We ran r2SCAN+rVV10 on Ca₂S₄Zr (space group Pnma) and found that its density is 3.18 g/cm³, its energy above competing phases is 39 meV/atom and its cohesive energy is 5.40 eV/atom.